Computed values

formula & space group & method & remark & share of the crystal's semilocal gap that the face keeps [%] \\
\hline
InAl3As4 & Pmn21 & derived from a search for surface states (r2SCAN) & may differ on a face or cut of like energy & 90 \\
BeSi₄O₉ & P1̄ & derived from a search for surface states (r2SCAN) & may differ on a face or cut of like energy & 99 \\